Simulation summary

Au3Sn5P6 [I-43m] by r²SCAN+rVV10 -> rigidity modulus 31 GPa, elastic modulus 82 GPa
Cs2MgSnTe4 [No. 15] by r²SCAN+rVV10 -> rigidity modulus 6 GPa, elastic modulus 16 GPa
silver titanate (Ag2TiO3) [No. 63] by r²SCAN+U -> rigidity modulus 16 GPa, elastic modulus 43 GPa
AsS3Sb [No. 4] by r²SCAN+rVV10 -> rigidity modulus 8 GPa, elastic modulus 20 GPa